DFT results

BiF2Cl (Cmcm), (001) surface, 14.3 Å film; optB86b-vdW (remark: doubtful: it includes the strain energy of another functional's geometry); specific surface energy 0.48 J/m2
Zr₄NbN₅ (No. 166), neutral Zr vacancy (V_Zr) (site 1 of 2), supercell size: 30 atoms; HSE12; density of states within about 0.4 eV of the Fermi energy 0.246 states/eV per atom